Calculated properties

Calculations on NaAlP [C2/m] with DFT-r2SCAN yield a V_zz at the Na nucleus of 0.54 ×10²¹ V/m², an EFG asymmetry parameter η at the Na site of 0.86, an abs(C_Q) for Na of 1.35 MHz, a highest ν_NQR(Na) of 0.754 MHz, a V_zz at the Al nucleus of -2.42 ×10²¹ V/m² and an EFG asymmetry parameter η at the Al site of 0.34.
Calculations on MgPd3 [P63/mmc] with DFT-r2SCAN yield a V_zz at the Mg nucleus of -0.02 ×10²¹ V/m², a V_zz at the Pd nucleus of -1.49 ×10²¹ V/m², an EFG asymmetry parameter η at the Pd site of 0.03, an abs(C_Q) for Pd of 23.7 MHz and a highest ν_NQR(Pd) of 7.11 MHz.
Calculations on Hf3Ni2CuAl3 [P-62m] with DFT-r2SCAN yield a V_zz at the Hf nucleus of 13.8 ×10²¹ V/m², an EFG asymmetry parameter η at the Hf site of 0.97, an abs(C_Q) for Hf of 1122 MHz, a highest ν_NQR(Hf) of 216 MHz, a V_zz at the Ni nucleus of 2.45 ×10²¹ V/m² and an EFG asymmetry parameter η at the Ni site of 0.00.
With DFT-r2SCAN, we obtain for Sc4GeN2S [P-6m2] a V_zz at the Ge nucleus of -23.7 ×10²¹ V/m², an EFG asymmetry parameter η at the Ge site of 0.00, an abs(C_Q) for Ge of 112 MHz, a highest ν_NQR(Ge) of 18.7 MHz, a V_zz at the N nucleus of 0.14 ×10²¹ V/m² and an EFG asymmetry parameter η at the N site of 0.00.